Computed values

Q: What does r2SCAN+rVV10 give for AlMe2(OiPr) adsorbed on TiN(111), with a full layer of O in the places of the next N (coverage 1.08 per nm², intact) (remark: an idealized termination; a bond of the surface opens)?
A: The sum of the net atomic Bader charges over the adsorbate is 0.24 e and the ΔΦ_ads is -1.52 eV.

Task: estimate the r2SCAN+rVV10 result for atomic F adsorbed on Mo(110), with half a layer of O in threefold hollows (2×1) (coverage 0.89 per nm²).
Answer: sum of the net atomic Bader charges over the adsorbate -0.71 e, ΔΦ_ads 0.15 eV and absolute net spin population of the adsorbate from Hirshfeld analysis 0.00 μB

Q: What does rev-vdW-DF2 give for cyclo[CH(SiH2)CHCHCHCH] adsorbed on Ru/Si-terminated CsCl-type RuSi(110)?
A: The Bader net charge Q_ads is -0.13 e, the adsorption-induced work function shift Δφ for a surface area of 0.97 nm² per adsorbate is -0.88 eV and the harmonic ν_max of the adsorbate is 3103 1/cm.

Q: What does r2SCAN+rVV10 give for Ti(OMe)4 adsorbed on bare α-Al2O3(0001) (molecular adsorbate, areal density 0.73 nm⁻²)?
A: The sum of the net atomic Bader charges over the adsorbate is -0.31 e and the E_vac(after adsorption) − E_vac(before adsorption) is -0.77 eV.

Task: estimate the rev-vdW-DF2 result for CH2CNHCH2(ads) on Ru(0001).
Answer: Bader net charge Q_ads -0.51 e, adsorption-induced work function shift Δφ for a surface area of 1.02 nm² per adsorbate -0.83 eV and harmonic ν_max of the adsorbate 3300 1/cm

Task: estimate the rev-vdW-DF2 result for IrCp adsorbed on Ir(111) precovered with 5.8 O per nm² (surface cell area 1.03 nm²).
Answer: Bader net charge Q_ads 0.38 e, work-function difference between the surface with and without the adsorbate -1.37 eV and harmonic ν_max of the adsorbate 3158 1/cm

Task: estimate the rev-vdW-DF2 result for ZrCpCl adsorbed on Si-terminated ZrSi2(021) (axes c < a < b).
Answer: Bader net charge Q_ads 0.48 e, adsorption-induced work function shift Δφ for a surface area of 0.92 nm² per adsorbate -0.74 eV and harmonic ν_max of the adsorbate 3156 1/cm

Q: What does rev-vdW-DF2 give for RhO(ads) on Rh(111)?
A: The Bader net charge Q_ads is -0.46 e, the adsorption-induced work function shift Δφ for a surface area of 1.01 nm² per adsorbate is -0.33 eV and the harmonic ν_max of the adsorbate is 457 1/cm.

Q: What does r2SCAN+rVV10 give for CH3F on bare TiO2 anatase (101) (molecular adsorbate, areal density 0.86 nm⁻²)?
A: The sum of the net atomic Bader charges over the adsorbate is 0.02 e and the E_vac(after adsorption) − E_vac(before adsorption) is -0.64 eV.

Task: estimate the rev-vdW-DF2 result for cyclo-C(CH2CH3)(SiI)CHCHCHCH_ads at the Ni/Si-terminated NiSi(111) surface.
Answer: Bader net charge Q_ads -1.74 e, adsorption-induced work function shift Δφ for a surface area of 1.16 nm² per adsorbate -0.42 eV and harmonic ν_max of the adsorbate 3012 1/cm

Q: What does rev-vdW-DF2 give for Cp adsorbed on Al/Rh-terminated RhAl(110)?
A: The Bader net charge Q_ads is -0.42 e, the adsorption-induced work function shift Δφ for a surface area of 1.01 nm² per adsorbate is -0.62 eV and the harmonic ν_max of the adsorbate is 3123 1/cm.

Task: estimate the r2SCAN+rVV10 result for Pt(MeCp)Me3 adsorbed on β-Si3N4(0001) with 6.0 F and 6.0 NH per nm² (molecular adsorbate, areal density 0.67 nm⁻²).
Answer: sum of the net atomic Bader charges over the adsorbate 0.04 e and E_vac(after adsorption) − E_vac(before adsorption) -0.15 eV

Q: What does r2SCAN+rVV10 give for HexSH adsorbed on amorphous SiO2 with 4.1 F per nm² (molecular adsorbate, areal density 0.69 nm⁻²) (remark: one small patch, and a learned potential made the glass; the surface is metastable, as it has a lower form)?
A: The sum of the net atomic Bader charges over the adsorbate is 0.04 e and the E_vac(after adsorption) − E_vac(before adsorption) is -0.23 eV.

Task: estimate the r2SCAN+rVV10 result for EtOH adsorbed on AlN(0001), with NH2 on three in four of the top Al atoms and NH3 on the rest (molecular adsorbate, areal density 1.00 nm⁻²) (remark: the slab has an unscreened polarization field).
Answer: sum of the net atomic Bader charges over the adsorbate -0.05 e and E_vac(after adsorption) − E_vac(before adsorption) 0.28 eV

Q: What does r2SCAN+rVV10 give for Hf(NMe2)4 adsorbed on bare GaAs(110) (coverage 0.74 per nm², intact)?
A: The sum of the net atomic Bader charges over the adsorbate is 0.11 e and the E_vac(after adsorption) − E_vac(before adsorption) is -1.26 eV.

Q: What does r2SCAN+rVV10 give for atomic O adsorbed on bare GaP(110) (coverage 0.80 per nm²) (remark: a bond of the surface opens)?
A: The sum of the net atomic Bader charges over the adsorbate is -1.46 e, the E_vac(after adsorption) − E_vac(before adsorption) is -0.04 eV and the absolute net spin population of the adsorbate from Hirshfeld analysis is 0.00 μB.